Calculated properties

r2SCAN+rVV10 with HSE06 band edges run on Pm-3m TbZn(110) on C2/m SrBi2O4(100) (remark: this method failed a lab check: a barrier's change between two metals on one substrate; 4f levels left out) finished: Ec − EF at the interface = 0.126 eV, EF − Ev at the interface = 3.41 eV
r2SCAN with HSE06 band edges run on GaP (100)/Zn interface (remark: this method failed a lab check: a barrier's change between two contacts on one III–V crystal; this method failed a lab check: a barrier's change between two nitrides or other such compounds on Si or Ge) finished: Ec − EF at the interface = 1.32 eV, EF − Ev at the interface = 0.919 eV
r2SCAN+rVV10 with HSE06 band edges run on I4/mmm TiAl₃ (112)/Fm3̄m SrO (100) interface (remark: this method failed a lab check: a barrier's change between two metals on one substrate) finished: Ec − EF at the interface = 0.725 eV, EF − Ev at the interface = 4.05 eV
r2SCAN+rVV10 with HSE06 band edges run on Fm3̄m Au (100)/Pa3̄ MgSe₂ (100) interface (remark: this method failed a lab check: a barrier's change between two metals on one substrate) finished: Ec − EF at the interface = 1.38 eV, EF − Ev at the interface = 1.29 eV
r2SCAN+rVV10 with HSE06 band edges run on Y₂SiO₅ (001)/Re (0001) interface finished: Ec − EF at the interface = 2.80 eV
r2SCAN+rVV10 with HSE06 band edges run on Pbcn Mo₂C (101)/P6₃/mmc SrIn₂P₂ (0001) interface (remark: this method failed a lab check: a barrier's change between two metals on one substrate) finished: Ec − EF at the interface = 0.807 eV, EF − Ev at the interface = 0.196 eV
r2SCAN+rVV10 with HSE06 band edges run on Fm-3m Al(111) on C2/m Y2Si2O7(010), fit 3 (remark: this method failed a lab check: a barrier's change between two metals on one substrate) finished: Ec − EF at the interface = 2.31 eV, EF − Ev at the interface = 4.31 eV
r2SCAN+rVV10 with HSE06 band edges run on BaO (001)/Co (0001) interface finished: Ec − EF at the interface = 1.48 eV
r2SCAN+rVV10 with HSE06 band edges run on Pm3̄m TiIr₃ (110)/Fm3̄m CdF₂ (110) interface (remark: this method failed a lab check: a barrier's change between two metals on one substrate) finished: Ec − EF at the interface = 1.53 eV, EF − Ev at the interface = 3.69 eV
r2SCAN+rVV10 with HSE06 band edges run on Fm3̄m TiN (100)/P3̄m1 Hf₂N₂S (0001) interface (remark: this method failed a lab check: a barrier's change between two metals on one substrate) finished: Ec − EF at the interface = 0.0567 eV, EF − Ev at the interface = 1.69 eV
r2SCAN+rVV10 with HSE06 band edges run on Im-3m Fe(100) on P4/nmm BaHfN2(001) (remark: this method failed a lab check: a barrier's change between two metals on one substrate) finished: Ec − EF at the interface = 0.127 eV, EF − Ev at the interface = 2.01 eV
r2SCAN+rVV10 with HSE06 band edges run on Pm3̄m ErMg (100)/Pm3̄m BaZrO₃ (100) interface (remark: this method failed a lab check: a barrier's change between two metals on one substrate; 4f levels left out) finished: Ec − EF at the interface = 0.271 eV, EF − Ev at the interface = 4.41 eV